HISS predicts that SH-containing Ge_3≡Ge dangling-bond site near the Al$_2$O$_3$/Ge(001) interface (0.5 Å deep in Ge, interface 2, bottom Ge(001)/Al$_2$O$_3$ interface) (remark: one site in one model; the site was built around H, so may be tight; a lower structure may be missing; not checked against measurements) has a passivation reaction energy (negative if exothermic) exchanging atoms with orthorhombic S8 and H2 molecules (Fermi level at mid-gap of Ge) of -0.57 eV and a H$_2$S passivation energy E$_{pass}$ with 1/2 H$_2$ evolved (E$_F$ = E$_v$ + E$_g$/2 of Ge, exothermic if negative) of -0.07 eV.

r²SCAN+rVV10 gives the band of the antisymmetric Hf-Cl stretch of Cl bonded to Hf (one mode per cell) at the reacting site before the step O-HfCl3* + NH3 → O-HfCl2(NH2)* + HCl (earlier: HfCl4 binds at O-H and loses Cl as HCl) on α-cristobalite SiO$_2$(101) surface with 4.9 single silanol groups per nm² (simulation cell of 1.6 nm²) (remark: not checked against measurements; less sure, as it couples to atoms that were held) an IR band intensity per simulation cell (electric field along the surface normal) of 5.1 km/mol.

HISS predicts that a regular N atom near the interface of Si4O5N2 on Si(001) (0.6 Å into the Si from interface 1, total charge +1, reaction: H in a bond of the channel → H on the interface's N) (remark: one path at one site in one model; not checked against measurements) has a forward reaction barrier of 1.58 eV.

r2SCAN predicts that an N vacancy with added O near the interface of Si3N4 on Si(001) (2.1 Å into the amorphous Si3N4 from interface 1) (remark: one site in one model; one charge is only metastable; the same calculation in HSE06 missed its lab check) has a thermodynamic charge-state transition energy (+1/0) from the top of the silicon valence band of 1.11 eV.

rev-vdW-DF2 predicts that the decomposition of surface-bound CH$_3$CH(CH$_2$)OH to surface-bound CH$_3$C(CH$_2$)OH and hydrogen adatom on W(110) (remark: this method missed its lab check) has an energy barrier for the surface reaction from the adsorbed initial state of 0.25 eV.

r²SCAN+rVV10 predicts that the etch step *Y + *OH + HF(g) + HF(g) → *Y-F + HF(g) + H2O(g) (HF turning OH into H2O, with a second HF as the proton's relay) on hydroxylated bixbyite Y2O3(111), with 3.1 bridging OH per nm² (cell area 1.94 nm²) (remark: not checked against measurements) has a reaction energy ΔE = E(separated products) − E(separated reactants) of -0.64 eV.

rev-vdW-DF2 gives the reaction Ru(chd)(CO)3* → Ru(chd)(CO)2* + CO* on Ru(10-15) precovered with 5.9 O per nm² (1.69 nm² cell, chd: 1,3-cyclohexadiene) (remark: this method missed its lab check on clean surfaces' barriers; a ligand is bound by another atom than usual; the layer rearranges into a higher form than its reference, and a lower one may exist; an adsorbed state may be short-lived; the search may have missed a lower arrangement of the layer) an energy barrier for the surface reaction from the adsorbed initial state of 0.06 eV.

PBE0-D3(BJ)/SMD//B3LYP-D4 with no outer waters predicts that the aqueous conversion of [Ag(C2H3O2)(OH)]⁻ (linear, singlet, ligand bound by 1 carboxyl O) to [Ag(C2H3O2)(OH)(H2O)]⁻ (T-shaped, singlet, ligand bound by 1 carboxyl O) (balanced by liquid water; ligand, in any protonation state: acetate) (remark: not checked against measurements) has a standard Gibbs free energy change at 25 °C of 23.3 kJ/mol.

PBEsol gives grain boundary diffusion of Hf along the Σ5 (210)[001] symmetric tilt grain boundary in fcc Rh (remark: the same calculation in r2SCAN missed its lab check) an activation energy for diffusion along [1$\bar{2}$0] (including any defect formation energy) of 2.71 eV.

rev-vdW-DF2 gives gaseous Cr(C7H5F3)(CO)3 (C7H5F3 has SMILES FC(F)(F)c1ccccc1) (from the crystal with space group P21/c, 4 formula units per primitive cell) (remark: a free molecule wasn't fully relaxed) a permanent dipole moment of 5.42 D and an average length of the Cr–C bonds of 2.079 Å.

r2SCAN predicts that an ordered alloy with Mn on 1 of 16 Mo sites in Mo (Im-3m) (neutral Mo15Mn cell of symmetry Pm-3m, in tension along [100], other stresses relaxed) (remark: not checked against measurements; earlier instabilities weren't tested) has an ideal tensile strength (first maximum of the true stress) of 27.7 GPa, a nominal tensile strain at the stress maximum of 12.5 % and a change in ideal tensile strength relative to the pure host of -12.2 %.

harmonic transition-state theory on RPBE//rev-vdW-DF2 predicts that the reaction Ni(Me-amd)2* → Ni(Me-amd)* + Me-amd* on Al/Ni-terminated NiAl(110) precovered with 7.3 CH3 per nm² (1.64 nm² cell, Me-amd: N,N'-dimethylacetamidinate) (remark: any barrier to entering the layer is left out; may be too fast, as any rise to the separated fragments isn't counted) has a log₁₀ of the reaction probability per gas-surface collision at 300 °C, without blocking by the layer of -34.3.

HSE06 gives H-decorated O vacancy near the interface of amorphous Al$_2$O$_3$ on amorphous SiO$_2$ (at a depth of 0.5 Å in amorphous Al$_2$O$_3$ from interface 2) (remark: one site in one model; the passivant doesn't stay bonded at the defect) a total spin magnetization in charge state +2 of 1 μ_B, a shortest bond length of the H atom, to O, charge state +2 of 0.966 Å, a net atomic charge on the H atom from IAO population analysis, charge state +2 of 0.42 e and a largest atomic Hirshfeld spin population, on Al, charge state +2 of 0.56 μ_B.

ωB97M-V/C-PCM//B3LYP-D4 predicts that the aqueous reaction S(O)2(OH)(OOH) + H14Si9 (SMILES [SiH2]1[SiH]2[SiH2][SiH]3[SiH2][SiH]1[SiH2][SiH]3[SiH2]2) → H2SO4 + H14OSi9 (SMILES O[Si]12[SiH2][SiH]3[SiH2][SiH]([SiH2][SiH]1[SiH2]3)[SiH2]2) (undissociated solutes at 1 mol L⁻¹ in pure water, no explicit solvent molecules) (remark: checked against only a few measurements) has a G(products) − G(reactants) at 25 °C of -413.2 kJ/mol.

PBEsol gives the band of the skeletal bend at CH bonded to two C and Co (mixed with the antisymmetric Co-C stretch of CH bonded to two C and Co; the lower in wavenumber of 2 such; 2 modes per cell) at the reacting site after the step CoCp(CO)2 → Co(C5H5)(CO)* + CO* on adsorbate-free Ir(111) (simulation cell of 1.0 nm²) (remark: not checked against measurements; the product may have lower forms) an IR band intensity per simulation cell (electric field along the surface normal) of 2.3 km/mol.

HSE06 gives Hf-site W next to a H interstitial defect in monoclinic hafnium oxide (total magnetization (μB): 2 for q = +1, 1 for q = 0, metastable minimum for q = +1) (remark: a lower electronic state was found; the carrier changes its orbital on the way; one vibration describes it poorly; the host also self-traps holes; such barriers missed their lab check, and real ones can be far lower) a classical hole-capture energy barrier from the crossing of the configuration-coordinate curves, initial charge 0 of 0.13 eV and a Marcus activation energy for hole capture by the defect in charge state 0 of 0.06 eV.